Calculated properties

With rev-vdW-DF2, we obtain for a 6-layer stack of MoS2 in AbA BcB CaC AbA BcB AbA stacking (sites lettered from the bottom, anions in capitals) (remark: not checked against measurements) an atom-averaged electrostatic potential of layer 2 minus that of layer 1 (counting from the bottom) of -53.1 mV, an atom-averaged electrostatic potential of layer 3 minus that of layer 2 (counting from the bottom) of -63.2 mV, an atom-averaged electrostatic potential of layer 4 minus that of layer 3 (counting from the bottom) of -63.4 mV, an atom-averaged electrostatic potential of layer 5 minus that of layer 4 (counting from the bottom) of -61.7 mV and an atom-averaged electrostatic potential of layer 6 minus that of layer 5 (counting from the bottom) of 51.3 mV.
With LAK with a full core hole on r²SCAN geometries, we obtain for an O atom (neighbours Ga at 1.87 Å (which has 4 O), Ga at 1.91 Å (4 O), Ga at 2.01 Å (5 O), Zn at 2.37 Å (4 O); 2.94 Å from the defect) at an O vacancy (charge 0; the missing O was bonded to 1 Ga and 2 Zn; nearest metals Ga at 1.5 Å, Zn at 1.5 Å, Zn at 1.9 Å, Ga at 3.0 Å and Zn at 3.3 Å) in amorphous GaZnO_x (Ga/Zn = 1/2) (remark: such values missed their lab check; a learned potential made the glass) an O K-edge NEXAFS onset shift referenced to the same atom without the defect of -0.35 eV and an O K-edge XAS centroid shift vs. the same atom in the defect-free structure of -0.01 eV.
Calculations on a C atom (bonded to H and 2 C, and to 2 Ta of the surface; C-C 1.45 to 1.50 Å, C-surface Ta 2.35 to 2.42 Å) of intact adsorbed pyridine on bare (110)-oriented tantalum surface (coverage 0.81 per nm²) with PBEsol ΔSCF on r²SCAN+rVV10 geometries (remark: not checked against measurements) yield a core-level C 1s binding-energy shift (relative to C bonded to H and 2 C in gaseous pyridine, 1.39 and 1.39 Å from its heavy neighbours, after adding the adsorbate-free surface's work function) of -1.53 eV.
With a mean-field microkinetic model on rev-vdW-DF2 (worse than guessing on published processes), we obtain for the [Cu(Me-amd)]2 + SiH4 thermal ALD process for Cu on Cu(111) (doses: 10 Pa for 2 s then 100 Pa for 10 s, with 5 s purges, Me-amd: N,N'-dimethylacetamidinate) (remark: this model missed its lab check; the precursor already loosens a ligand as it lands; the model has no sink for the precursor's carbon, so any that stays limits growth; no growth of Cu, with solid Si favoured; that may be false, as this functional puts deposition too far uphill) a net growth per cycle of copper at a deposition temperature of 100 °C of 0.059 atoms/nm².
With r²SCAN on HSE06 geometries, we obtain for C on Si's site next to Zr on Si's site in α-quartz SiO2 (P3221) (charge +1, spin 1/2, about C1 symmetry, nucleus: C with 3 O at 1.25 to 1.30 Å, part of the defect, 2.61 Å from the atom with the most spin) (remark: in a test radical the isotropic part was over 25% off the all-electron value) an isotropic HFCC for ¹³C of -0.33 MHz and a ¹³C anisotropic hyperfine parameter b (A∥ = a + 2b) of 1.01 MHz.
With r²SCAN+rVV10//rev-vdW-DF2, we obtain for SiH(CH3)3 adsorbate on Ru(0001) with a preadsorbed Me-amd density of 3.1 nm⁻² (1.59 nm² cell, Me-amd: N,N'-dimethylacetamidinate) (remark: the same calculation in rev-vdW-DF2 missed its lab check on clean surfaces) an adsorption energy (negative values indicate binding) of -0.42 eV.
Calculations on an Al atom (bonded to 3 N at 1.87 to 1.88 Å and 1 Se at 2.38 Å; bonded to the added Se; 1.0 Å into the Al0.25Ga0.75N from the interface at the metal face (0001) of Al0.25Ga0.75N) at an N dangling bond (backed by two Si and one Al) with Se in place of the N (charge 0; 1.4 Å into the amorphous Si3N4 from the interface at the metal face (0001) of Al0.25Ga0.75N) in a stack of Si3N4 on the polar faces of Al0.25Ga0.75N with PBEsol ΔSCF on HSE06 geometries (remark: atoms' shifts narrowly missed their lab check; one small model of the interface; the frozen core made Al's shifts 12% off in test molecules) yield an Al 2p binding energy shift with respect to the same atom without the defect of -0.38 eV, an Al 2p binding-energy shift excluding final-state screening, vs. the same atom with no defect of -0.24 eV and an Al 2p chemical shift due to final-state effects, relative to the same atom in the defect-free system of -0.14 eV.
With r2SCAN meta-GGA, we obtain for Al on Ge's site next to P on Ge's site in alpha-quartz GeO2 (P3121) (charge 0) (remark: such values missed their lab check) an initial-state O 1s core-level binding energy shift relative to the pristine crystal for an atom 0.6 Å from the defect center of -0.04 eV, an initial-state O 1s core-level binding energy shift relative to the pristine crystal for an atom 2.1 Å from the defect center of 0.83 eV, an initial-state O 1s core-level binding energy shift relative to the pristine crystal for an atom 2.3 Å from the defect center of -1.28 eV, an initial-state O 1s core-level binding energy shift relative to the pristine crystal for an atom 2.6 Å from the defect center of 0.90 eV, an initial-state O 1s core-level binding energy shift relative to the pristine crystal for an atom 2.7 Å from the defect center of -1.26 eV and an initial-state O 1s core-level binding energy shift relative to the pristine crystal for an atom 2.8 Å from the defect center of 0.90 eV.
With r²SCAN+rVV10, we obtain for TiO2:In (rutile, 2 In_Ti + 1 V_O in 24 f.u.) (lowest arrangement found, stress-free, space group P1, the ideal rutile cell's axes a ≤ b) (remark: this method missed its lab check; the rutile cell can't hold a distortion that may lower it; the cell is polar, so this may be a frozen ferroelectric's response; undoped rutile TiO2 comes out much too soft) a frequency of the soft mode polarized along a of 34 cm-1, an ω_soft (E ∥ b) of 34 cm-1, a soft phonon frequency for polarization along c of 59 cm-1, a ratio of the soft-mode dielectric strength to the ionic permittivity along a of 0.56, a soft-mode dielectric strength normalised to the sum over all polar phonons (E ∥ b) of 0.53 and a ratio of the soft-mode dielectric strength to the ionic permittivity along c of 0.27.
With r2SCAN meta-GGA, we obtain for Fe migration by the vacancy mechanism in ZrN (Fm-3m) (on Zr's site, paired with a vacancy of Zr) (remark: this method missed its lab check) a Q at fixed vacancy concentration of 2.98 eV.
With ωB97M-V/SMD//B3LYP-D4, we obtain for the intermediate in the aqueous cleavage of the Ge-Ge bond of GeH(GeH3)2-GeH3 (a cluster model of germanium) by water (helped by H3PO4) (3 further explicit waters, etchant at 1 mol/L, direct path with no adduct; at this point: with the bond broken and a new group on the center) an intrinsic atomic orbital (IAO) charge on the Ge center of 0.52 e, a q_IAO(leaving Ge) of -0.32 e and a Wiberg bond order of the new Ge–O bond of 0.57.
Calculations on the etch step (*Ge)2GeF2 + HF(g) + HF(g) → (*Ge)GeF3 + *GeH + HF(g) (HF breaking the Ge-Ge back bond, with a second HF as the proton's relay; once the site has reacted with 1 HF) on Ge(100)-(2×1), with one H on each dimer atom (1.28 nm² cell) with HSE06-D3(BJ)//r²SCAN+rVV10 with a ωB97M-V cluster correction (remark: not checked against measurements) yield an energy change on co-adsorbing the two unreacted molecules (negative means bound) of -0.84 eV, an overall reaction energy (isolated reactants to isolated products) of -0.09 eV, a ΔE (separated reactants → adsorbed products) of -0.33 eV and a desorption energy of the gas-phase product of 0.23 eV.
Calculations on the reaction Hf(hfac)* + F* + Hhfac(g) → Hf(hfac)2* + HF(g) at a top Hf atom (originally bonded to 6 F; already out on the surface, 6.3 Å from its lattice site) on fluorinated monoclinic HfO2(-111), with 18.3 F per nm² (in a rebuilt form of the surface, 1.31 nm² cell) with ωB97M-V//r²SCAN+rVV10 (remark: not checked against measurements; crowded by its periodic images; the surface has many rebuilt forms, and lower ones may exist; the surface is metastable, as it has a lower form) yield a reaction energy of the ligand's uptake of -1.08 eV.
With HSE06 ΔSCF on r²SCAN+rVV10 geometries, we obtain for a C atom (in a molecule with no bond to the surface; bonded to 3 H and Si; one of 6 alike) of intact adsorbed SiMe3(NHSiMe3) on bare MgO(100) (coverage 0.71 per nm²) (remark: not checked against measurements) a core-level C 1s binding-energy shift (relative to C bonded to 3 H and Si in gaseous SiMe3(NHSiMe3)) of -0.77 eV.
Calculations on a single Ag impurity atom in a borosilicate glass of composition four B to 15 Si (mean over cells' lowest sites) with PBEsol on r²SCAN geometries (remark: not checked against measurements; the glass is a bond-switching model) yield a transition level ε(+1/0) measured from the VBM of 3.54 eV and a transition level ε(0/-1) measured from the VBM of 4.17 eV.
With HSE06 hybrid DFT, we obtain for F_{O}–Li_{Be} in bromellite (beryllium monoxide) (in its lowest form at each charge) (remark: not checked against measurements) a formation energy change ΔE_form at the VBM for defect charge +1 and a -1.5% hydrostatic change in cell volume of 138 meV, a formation energy change ΔE_form at the VBM for defect charge +1 and a +1.5% hydrostatic change in cell volume of -142 meV, a formation energy at -2% (001) biaxial strain relative to the unstrained crystal, charge state +1, Fermi level at the valence band maximum of 392 meV, a formation energy at +2% (001) biaxial strain relative to the unstrained crystal, charge state +1, Fermi level at the valence band maximum of -322 meV, a strain-induced shift in formation energy for the lowest-energy defect orientation, uniaxial stress along [100], -1% strain, q = +1, E_F = E_VBM of 66 meV and a strain-induced shift in formation energy for the lowest-energy defect orientation, uniaxial stress along [100], +1% strain, q = +1, E_F = E_VBM of -65 meV.
With r²SCAN with half a core hole, we obtain for an O atom (neighbours Zn at 2.07 Å (which has 4 O), Zn at 2.07 Å (4 O), In at 2.10 Å (5 O), In at 2.11 Å (6 O)) in amorphous InZnO_x (In/Zn = 2/1) (defect-free, quenched sample 2, 1 eV broadening, energy scale calibrated to ZnO's measured peak) (remark: not checked against measurements; a learned potential made the glass) an absolute height of the 1st of 4 peaks in the oxygen K-edge absorption spectrum of 0.81 Mb, a cross section at the 2nd of 4 maxima in the O K-edge NEXAFS of 0.81 Mb, an absolute height of the 3rd of 4 oxygen K-edge absorption peaks of 0.89 Mb and an O K-edge XAS peak cross-section (peak 4 of 4) of 0.59 Mb.
Calculations on an In atom (bonded to 6 O; 3.79 Å from the defect) at an O vacancy holding one H (charge -1; as H on metal; the missing O was bonded to 1 In, 1 Ga and 1 Zn; nearest metals Ga at 1.5 Å, In at 1.9 Å, Zn at 2.4 Å, Ga at 3.4 Å and Ga at 3.6 Å) in a-In–Ga–Zn–O with cation ratio In:Ga:Zn = 2:1:1 with r2SCAN meta-GGA (remark: not checked against measurements; a learned potential made the glass; it may ionize in a larger cell; metals trap two of the electrons, and in HSE06 such forms are almost never as stable as charge +1; without the cell's charged background, about 0.2 eV higher per unit of positive charge; with the core hole its sign may differ) yield an initial-state indium 1s core-electron binding energy minus its mean value in the film without defects of 0.01 eV and an In 1s BE shift (initial state only, same atom, defective minus pristine) of 0.00 eV.
With DFT-LDA, we obtain for Zr-substituted perovskite PbTiO3 (1 Zr on Ti sites per 8 formula units) (stress-free, space group P4mm, pseudocubic axes a ≤ b ≤ c, single domain at 0 K and fixed strain) (remark: the same calculation in r2SCAN+rVV10 missed its lab check; functionals give different forms of the perovskite cell; the cell is polar, so this may be a frozen ferroelectric's response) an average static dielectric constant of 141, a static dielectric constant ε_0 in the a direction of 197, an ε_b(0) of 197 and a zero-frequency relative permittivity for E ∥ c of 29.0.
With harmonic transition-state theory on RPBE//rev-vdW-DF2, we obtain for the reaction Cu(P(CH3)3)(acac)* → Cu(CH3C(O)CHC(CH2)O)(P(CH3)3)* + H* on Al-terminated θ-CuAl2(001) precovered with 2.7 CH3CH(CH2)CH3 per nm² (1.83 nm² cell, acac: acetylacetonate) (remark: the surface itself rearranges; a bond is so stretched that an adsorbate may be little more than its pieces; the layer rearranges into a higher form than its reference, and a lower one may exist; an adsorbed state may be short-lived; it may split as it lands; the search may have missed a lower arrangement of the layer; may be too fast, as any rise to the separated fragments isn't counted) a log10 of the rate constant of the forward reaction in s⁻¹ at 200 °C of -4.5, a log10 of the rate constant of the forward reaction in s⁻¹ at 300 °C of -1.4 and a log10 of the rate constant of the forward reaction in s⁻¹ at 400 °C of 0.8.
Calculations on gaseous W(vinyl)Cl5 (name: pentachloro(vinyl)tungsten) with G0W0@ωB97X-D3(BJ)//ωB97X-D3(BJ) (remark: not checked against measurements) yield a vertical ionization energy from occupied level 7 (counted from the HOMO, degenerate levels as one) of 12.4 eV, a vertical ionization energy from occupied level 8 (counted from the HOMO, degenerate levels as one) of 13.0 eV, a vertical ionization energy from occupied level 9 (counted from the HOMO, degenerate levels as one) of 13.3 eV, a vertical ionization energy from occupied level 10 (counted from the HOMO, degenerate levels as one) of 13.8 eV, a vertical ionization energy from occupied level 11 (counted from the HOMO, degenerate levels as one) of 14.0 eV and a vertical ionization energy from occupied level 12 (counted from the HOMO, degenerate levels as one) of 14.2 eV.
Calculations on an S atom (bonded to H and C, and to Hf of the surface; donating an H bond to O) of intact adsorbed EtSH on fluorine-terminated m-HfO2(001) with a bridging F density of 7.6 nm⁻² (coverage 0.95 per nm²) with PBEsol ΔSCF on r²SCAN+rVV10 geometries (remark: its lab check passed, but had no case like this; one of several forms of this termination; the surface is metastable, as it has a lower form) yield a S 2p3/2 core ionization energy (relative to the vacuum level of the surface with no adsorbate, calibrated using one experimental peak) of 169.12 eV.
Calculations on V_{S}–H_{i} in zinc-blende ZnS (charge -1, C2v symmetry) with HSE06 at r²SCAN's lattice (remark: the cell may be too small) yield an average distance between the defect H and its 2 neighbouring Zn atoms in a supercell of 64 lattice sites sampled at a single k-point of 1.706 Å.
With HSE06 hybrid DFT, we obtain for N on O's site near the interface of Al2O3 on Al0.25Ga0.75N(0001) (4.7 Å into the amorphous Al2O3 from interface 1, the Ga face, (0001), of Al0.25Ga0.75N against Al2O3, at a site bonded to 3 Al) (remark: one site in one model; a metastable level; includes a wider rearrangement of the stack; this method missed its lab check) a (+1/0) charge transition level above the a-Al2O3 VBM of 1.32 eV and an E_C − E_t (+1/0, a-Al2O3) of 4.11 eV.